Calculated properties

Crystal & Symmetry & Case & Method & Result \\
\hline
cubic TiHfCr$_{4}$ & F$\bar{4}$3m, cubic & - & DFT-HSE06 & DOS within ~0.2 eV of E$_{F}$ 0.355 states/eV per atom; modulus of rigidity (Hill average) 72.93 GPa; Hill-averaged Young's modulus 197.1 GPa; elastic stiffness c11 292.4 GPa; elastic stiffness c12 185.4 GPa; elastic stiffness c44 89.74 GPa \\
orthorhombic NbPt$_{2}$Cu & Pmmm, orthorhombic & on the lattice of WPt2Cu & SCAN & DOS within ~0.2 eV of E$_{F}$ 0.462 states/eV per atom; average Fermi velocity 6.434 10⁵ m/s \\
hexagonal Ta$_{4}$Nb$_{3}$ & P6/mmm, hexagonal & - & DFT-PBEsol & DOS within ~0.2 eV of E$_{F}$ 0.952 states/eV per atom \\
tetragonal AgSn & I4$_{1}$/amd, tetragonal & - & r2SCAN-L & DOS within ~0.2 eV of E$_{F}$ 0.367 states/eV per atom; average Fermi velocity 9.814 10⁵ m/s \\
hexagonal Hf$_{2}$GeN & P6$_{3}$/mmc, hexagonal & +2.4% biaxial strain in the (0001) plane, other dimensions held & DFT-r2SCAN & DOS within ~0.2 eV of E$_{F}$ 0.372 states/eV per atom; strain-induced change in total energy 19.30 meV atom⁻¹; average in-plane stress (σ$_{xx}$ + σ$_{yy}$)/2 (tensile > 0) 8.084 GPa \\
tetragonal Co$_{2}$AlSi & P4/mmm, tetragonal & - & PBEsol+SOC & DOS within ~0.2 eV of E$_{F}$ 0.391 states/eV per atom; largest local magnetic moment (spin contribution) 0.578 μ_B; largest single-atom μ$_{orb}$ (magnitude) 0.016 μ_B \\
hexagonal AuAg$_{3}$ & P$\bar{6}$m2, hexagonal & - & DFT-PBEsol & DOS within ~0.2 eV of E$_{F}$ 0.292 states/eV per atom; average Fermi velocity 12.39 10⁵ m/s; unscreened plasma energy averaged over polarisation directions 8.606 eV; in-plane Drude plasma frequency 8.908 eV; Drude ħω_p (c-axis component) 7.969 eV; ρ × λ (directional average) 8.650 10⁻¹⁶ Ω m² \\
orthorhombic Nb$_{3}$MoCo$_{2}$ & Fmm2, orthorhombic & - & MS1 & DOS within ~0.2 eV of E$_{F}$ 0.892 states/eV per atom \\
InAl4N2As3 & I-4m2 & - & DFT-r2SCAN & DOS within ~0.2 eV of E$_{F}$ 0.097 states/eV per atom \\
cubic MgPd$_{2}$Al & Fm$\bar{3}$m, cubic & - & DFT (LDA) & DOS within ~0.2 eV of E$_{F}$ 0.371 states/eV per atom; average Fermi velocity 9.298 10⁵ m/s \\
La4NiIn3 & Pmm2 & - & HSE12s & DOS within ~0.2 eV of E$_{F}$ 0.682 states/eV per atom \\
SnSi3 & P-6m2 & on the lattice of GeSi3 & DFT-PBEsol & DOS within ~0.2 eV of E$_{F}$ 0.132 states/eV per atom \\
cubic Y$_{2}$NiZn & Fm$\bar{3}$m, cubic & - & DFT-PBEsol & DOS within ~0.2 eV of E$_{F}$ 0.598 states/eV per atom; average Fermi velocity 4.338 10⁵ m/s; modulus of rigidity (Hill average) 36.08 GPa; Hill-averaged Young's modulus 94.10 GPa; elastic stiffness c11 128.2 GPa; elastic stiffness c12 55.82 GPa \\
tetragonal CrMoNi$_{8}$ & P4/m, tetragonal & - & r2SCAN+SOC & DOS within ~0.2 eV of E$_{F}$ 1.104 states/eV per atom \\
ZrTaSnTe6 & P3m1 & - & SOGGA & DOS within ~0.2 eV of E$_{F}$ 0.547 states/eV per atom \\
trigonal HfZrPtSe$_{6}$ & P3m1, trigonal & - & DFT-PBEsol & DOS within ~0.2 eV of E$_{F}$ 0.106 states/eV per atom \\